r2SCAN+U predicts that C2/c clinoferrosilite (FeSiO$_{3}$) has a bulk modulus of 84 GPa. In the lab, FeSiO3 (C2/c) shows a bulk modulus of 113 GPa (clinoferrosilite, C2/c, single crystal, isothermal, third-order Birch-Murnaghan fit, high-pressure phase extrapolated to zero pressure, high-pressure single-crystal XRD). r2SCAN+rVV10 predicts that the (001) surface of monoclinic TlGaSe2 (C2/c) has a surface energy of 0.24 J/m2.